monoclinic (P21/c) Hf0.5Zr0.5O2 with uncompensated vacancies on 4.69% of the O sites, stress-free, one quasi-random Hf16Zr16O61 cell / DFT (r2SCAN) (remark: not checked against measurements) / mean static permittivity (at fixed strain): 19.3 / mean optical permittivity: 5.37 / lowest principal static permittivity (at fixed strain): 15.8 / middle principal static permittivity (at fixed strain): 19.8 / highest principal static permittivity (at fixed strain): 22.2
monoclinic Hf0.5Zr0.5O2, space group P21/c, doped with zinc (3.12% of cation sites) and containing 1.56% compensating oxygen vacancies, film constrained in plane to the (111) net of the polar phase, biaxially strained by 0%, own lowest-energy orientation, alloy modeled by one Zr16Hf15ZnO63 SQS / DFT (LDA) (remark: not checked against measurements; the monoclinic phase is strongly distorted) / mean static permittivity (at fixed strain): 26.6 / static permittivity normal to the film (at fixed strain, with its long axis at about 55° to the film's normal, its twofold axis at about 55° to the film's normal and the normal within its acute angle): 22.5 / mean optical permittivity: 5.10 / lowest principal static permittivity (at fixed strain): 17.2 / middle principal static permittivity (at fixed strain): 23.2 / highest principal static permittivity (at fixed strain): 39.3
Ba-doped tetragonal (P42/nmc) Hf0.5Zr0.5O2 with Ba on 3.12% of cation sites and compensating vacancies on 1.56% of O sites, film constrained in plane to the (111) net of the polar phase, biaxially strained by +2%, own lowest-energy orientation, alloy modeled by one Zr16Hf15BaO63 SQS / DFT (r2SCAN) (remark: the same calculation in r2SCAN+rVV10 missed its lab check; the tetragonal cell is distorted, and is tetragonal only on average) / mean static permittivity (at fixed strain): 30.3 / static permittivity normal to the film (at fixed strain, with its fourfold axis at about 55° to the film's normal): 26.4 / lowest principal static permittivity (at fixed strain): 25.2 / middle principal static permittivity (at fixed strain): 27.1 / highest principal static permittivity (at fixed strain): 38.6
oxygen-deficient, strontium-doped HfO2 in the tetragonal P42/nmc structure (compensating vacancies on 3.12% of O sites, dopants on 6.25% of cation sites and filling one by one the adjacent cation layers stacked along b of the polar cell), fully relaxed Hf30Sr2O62 supercell / r²SCAN+rVV10 (remark: this method missed its lab check; the tetragonal cell is distorted, and is tetragonal only on average) / mean static permittivity (at fixed strain): 29.3 / lowest principal static permittivity (at fixed strain): 23.9 / middle principal static permittivity (at fixed strain): 26.0 / highest principal static permittivity (at fixed strain): 38.1
rutile TiO2 with 4 Hf for Ti in 8 formula units, one quasi-random cell, stress-free, space group Cm, the ideal rutile cell's axes a ≤ b, single domain at 0 K and fixed strain / r²SCAN+rVV10 with PBEsol's Born charges and ε∞ (remark: this method missed its lab check; the cell is polar, so this may be a frozen ferroelectric's response; undoped rutile TiO2 comes out much too soft) / mean static permittivity: 68.5 / static permittivity along a: 51.9 / static permittivity along b: 51.9 / static permittivity along c: 102
t-phase Hf0.5Zr0.5O2 (space group P42/nmc) with 18.8 cation% Sn, 0 GPa, Hf13Zr13Sn6O64 quasirandom supercell, single configuration / DFT-PBEsol (remark: the same calculation in r2SCAN+rVV10 missed its lab check; linear only in small fields; functionals disagree widely; the atoms moved further after the cell was relaxed, which leaves some stress) / mean static permittivity (at fixed strain): 52.1 / lowest principal static permittivity (at fixed strain): 18.1 / middle principal static permittivity (at fixed strain): 57.7 / highest principal static permittivity (at fixed strain): 80.4
Y-Nb co-doped m-ZrO2 (P21/c), 12.5 cat% Y and 12.5 cat% Nb, 0 GPa, Zr24Y4Nb4O64 quasirandom supercell, single configuration / DFT (LDA) / mean static permittivity (at fixed strain): 20.8 / lowest principal static permittivity (at fixed strain): 16.6 / middle principal static permittivity (at fixed strain): 21.8 / highest principal static permittivity (at fixed strain): 24.0
perovskite BaTiO3 with 1 Al and 1 Ta both substituting for Ti per 8 formula units, most stable configuration found, fully relaxed cell, monoclinic Cm, pseudocubic a ≤ b ≤ c, monodomain, constant strain, T = 0 K / DFT (LDA) (remark: the same calculation in r2SCAN+rVV10 missed its lab check; the cell is polar, so this may be a frozen ferroelectric's response) / mean static permittivity: 89.2 / static permittivity along a: 86.5 / static permittivity along b: 90.5 / static permittivity along c: 90.5